Simulation summary

Task: estimate the r2SCAN shifted to the HSE06 gap result for K2CaP2O6 (C2/m, monoclinic).
Answer: direct optical absorption onset E_onset at 1 μm⁻¹ 7.22 eV, calculated offset of the absorption onset above the band gap 0.65 eV, direct optical absorption onset E_onset at 10 μm⁻¹ 7.61 eV, α_direct at λ = 589 nm 0.00 per μm and photovoltaic efficiency limit of a 0.5 μm film from direct optical transitions 0.0 %

Q: What does r2SCAN give for Zr6TiGa2 (P-62m, hexagonal)?
A: The free-carrier plasma frequency is 2.82 eV, the root-mean-square Fermi velocity is 2.90 ×10⁵ m/s, the resistivity–mean free path product (ρλ) is 18.9 ×10⁻¹⁶ Ω m², the minimum plasma energy ħω_p is 2.79 eV, the largest principal value of ωp is 2.88 eV and the ρλ along the most favorable axis is 18.1 ×10⁻¹⁶ Ω m².

Task: estimate the r2SCAN result for Ta5VSn2 (P-4m2).
Answer: calculated energy band gap 0.00 eV

Q: What does r2SCAN give for Y4AlSe2S (P2/m)?
A: The calculated energy band gap is 0.00 eV.

Task: estimate the r2SCAN+rVV10 result for K2Tl2P2S6 (C2/m, monoclinic).
Answer: effective mass of electrons 0.72 m0

Q: What does HSE06 give for Li2Pb9(P4O13)2(P2O7)2 (P-1)?
A: The calculated energy band gap is 5.28 eV.

Task: estimate the r2SCAN result for Li2CuN (Pnma, orthorhombic).
Answer: m*h,a 1.2 m0, hole mass along the b-axis 2.2 m0 and hole effective mass along the c axis 4.3 m0

Q: What does r2SCAN give for Mn7Ru6 (C2)?
A: The partial DOS of Mn 3d states at EF per eV and Mn atom is 0.38 and the partial DOS of Ru 4d states at EF per eV and Ru atom is 0.77.